Zn2SiO4 in non-crystalline form, reaction Si-O + H2 → Si-H + H-O of one molecule with one Si-O bond, at a representative 1.6 Å Si–O bond, with the attacked Si coordinated by 4 O, and the leaving O by 1 Si and 2 Zn at 96° and 149° to that bond
functional: PBE0-D3(BJ) on r2SCAN+rVV10 geometries
remark: a learned potential made the glass
computed gap of the cell at Γ (before the molecule comes): 4.85 eV
computed gap of the cell at Γ (with the molecule beside it, before it reacts): 4.90 eV

ZnSnO3 in non-crystalline form, reaction Sn-O + NH3 → Sn-NH2 + H-O of one molecule with one Sn-O bond, at one typical 2.06 Å bond of the attacked SnO6 unit, leaving-group O attached to 2 Zn and 2 Sn, its other bonds at 91°, 98° and 104° to this one
functional: PBE0-D3(BJ) on r2SCAN+rVV10 geometries
remark: a learned potential made the glass
computed gap of the cell at Γ (before the molecule comes): 3.13 eV
computed gap of the cell at Γ (with the molecule beside it, before it reacts): 3.19 eV

Ta3N5 in non-crystalline form, reaction Ta-N + HCl → Ta-Cl + H-N of one molecule with one Ta-N bond, at one representative 2.12 Å Ta–N bond, attacked Ta coordinated by 6 N, leaving N by 4 Ta at 88°, 99° and 171° to that bond
functional: PBE0-D3(BJ) on r2SCAN+rVV10 geometries
remark: a learned potential made the glass
computed gap of the cell at Γ (before the molecule comes): 2.97 eV

Nb2O5 in non-crystalline form, reaction Nb-O + H2S → Nb-SH + H-O of one molecule with one Nb-O bond, one typical bond, r = 2.01 Å, θ(Nb–O–Nb) = 141°, nearest neighbors of attacked Nb: 5 O, of leaving O: 2 Nb
functional: r2SCAN+rVV10
remark: a learned potential made the glass
computed gap of the cell at Γ (before the molecule comes): 3.30 eV
computed gap of the cell at Γ (with the molecule beside it, before it reacts): 2.66 eV

amorphous Y2Si2O7, reaction Si-O + NH3 → Si-NH2 + H-O of one molecule with one Si-O bond, at one 1.61 Å bond picked for a low transition state, with the attacked Si bonded to 4 O, and the leaving O to 1 Si and 2 Y at angles of 88° and 141° to the bond
functional: PBE0-D3(BJ) on r2SCAN+rVV10 geometries
remark: a learned potential made the glass; the attacked bond doesn't fully break
computed gap of the cell at Γ (in the product): 6.73 eV

Na2Si2O5 in non-crystalline form, reaction Na-O + NH3 → Na-NH2 + H-O of one molecule with one Na-O bond, at one typical 2.24 Å bond of the attacked NaO5 unit, leaving-group O attached to 1 Si and 3 Na, its other bonds at 86°, 116° and 120° to this one
functional: PBE0-D3(BJ) on r2SCAN+rVV10 geometries
remark: a learned potential made the glass; the attacked bond doesn't fully break
computed gap of the cell at Γ (in the product): 4.85 eV

Hf2Si2O5N2 in non-crystalline form, reaction Si-N + H2 → Si-H + H-N of one molecule with one Si-N bond, at one 1.74 Å bond picked as typical, with the attacked Si bonded to 1 O and 3 N, and the leaving N to 2 Si and 1 Hf at angles of 91° and 138° to the bond
functional: r2SCAN+rVV10
remark: a learned potential made the glass; the attacked bond doesn't fully break
computed gap of the cell at Γ (at the transition state): 3.19 eV
computed gap of the cell at Γ (in the product): 3.12 eV

amorphous SiOC (9 at.% C, no H, modeled as Si42C10O64), reaction Si-O + HBr → Si-Br + H-O of one molecule with one Si-O bond, one typical bond, r = 1.63 Å, θ(Si–O–Si) = 134°, nearest neighbors of attacked Si: 4 O, of leaving O: 2 Si
functional: PBE0-D3(BJ) on r2SCAN+rVV10 geometries
remark: the glass is a bond-switching model; the attacked bond doesn't fully break
computed gap of the cell at Γ (at the transition state): 5.83 eV
computed gap of the cell at Γ (in the product): 6.51 eV

non-crystalline SiO2 with 1 mol of OH per 6 mol of Si (simulation cell Si36O75H6), reaction Si-O + HBr → Si-Br + H-O of one molecule with one Si-O bond, one typical bond, r = 1.61 Å, θ(Si–O–Si) = 170°, nearest neighbors of attacked Si: 4 O, of leaving O: 2 Si
functional: PBE0-D3(BJ) on r2SCAN+rVV10 geometries
remark: the glass is a bond-switching model; the attacked bond doesn't fully break; a higher saddle may lie on the way
computed gap of the cell at Γ (at the transition state): 5.69 eV

Y2O3 in non-crystalline form, reaction Y-O + HCl → Y-Cl + H-O of one molecule with one Y-O bond, single 2.19 Å bond picked for low TS energy, attacked Y 6-fold coordinated by O, leaving O 3-fold coordinated by Y with its other bonds at 113° and 124° to this one
functional: PBE0-D3(BJ) on r2SCAN+rVV10 geometries
remark: a learned potential made the glass; the molecule falls apart with no barrier; the attacked bond doesn't fully break
computed gap of the cell at Γ (in the product): 5.94 eV

HfO2 in non-crystalline form, reaction Hf-O + H2S → Hf-SH + H-O of one molecule with one Hf-O bond, single 2.12 Å bond picked for low TS energy, attacked Hf 7-fold coordinated by O, leaving O 3-fold coordinated by Hf with its other bonds at 103° and 141° to this one
functional: PBE0-D3(BJ) on r2SCAN+rVV10 geometries
remark: a learned potential made the glass
computed gap of the cell at Γ (before the molecule comes): 6.44 eV
computed gap of the cell at Γ (with the molecule beside it, before it reacts): 6.02 eV

In2O3 in non-crystalline form, reaction In-O + CH3OH → In-OCH3 + H-O of one molecule with one In-O bond, at a typical 2.05 Å bond making In–O–In angles of 102° and 130°, target In bonded to 6 O, leaving O to 3 In
functional: PBE0-D3(BJ) on r2SCAN+rVV10 geometries
remark: a learned potential made the glass; the molecule falls apart with no barrier; the attacked bond doesn't fully break
computed gap of the cell at Γ (in the product): 2.60 eV

SrTiO3 in non-crystalline form, reaction Sr-O + HCl → Sr-Cl + H-O of one molecule with one Sr-O bond, at one typical 2.59 Å bond of the attacked SrO7 unit, leaving-group O attached to 1 Ti and 3 Sr, its other bonds at 89°, 97° and 110° to this one
functional: PBE0-D3(BJ) on r2SCAN+rVV10 geometries
remark: a learned potential made the glass
computed gap of the cell at Γ (before the molecule comes): 5.50 eV

Si4O5N2 in non-crystalline form, reaction Si-O + HCl → Si-Cl + H-O of one molecule with one Si-O bond, one site picked for a low-lying TS, d(Si–O) = 1.63 Å, ∠Si–O–Si = 131°, attacked Si bound to 3 O + 1 N, leaving O to 2 Si
functional: PBE0-D3(BJ) on r2SCAN+rVV10 geometries
remark: a learned potential made the glass; the attacked bond doesn't fully break
computed gap of the cell at Γ (at the transition state): 5.87 eV
computed gap of the cell at Γ (in the product): 5.86 eV

amorphous La2O3, reaction La-O + HBr → La-Br + H-O of one molecule with one La-O bond, at one 2.46 Å bond picked as typical, with the attacked La bonded to 7 O, and the leaving O to 4 La at angles of 104°, 106° and 135° to the bond
functional: PBE0-D3(BJ) on r2SCAN+rVV10 geometries
remark: a learned potential made the glass
computed gap of the cell at Γ (before the molecule comes): 5.51 eV

borophosphosilicate glass with three B and two P to 14 Si (modelled as Si28B6P4O75), reaction P-O + CH3OH → P-OCH3 + H-O of one molecule with one P-O bond, at one 1.58 Å bond picked for a low transition state, with the attacked P bonded to 4 O, and the leaving O to 1 P and 1 Si at an angle of 137° to the bond
functional: PBE0-D3(BJ) on r2SCAN+rVV10 geometries
remark: the glass is a bond-switching model; the highest of 2 saddles; the H passes by way of another atom; a higher saddle may lie on the way
computed gap of the cell at Γ (at the transition state): 7.08 eV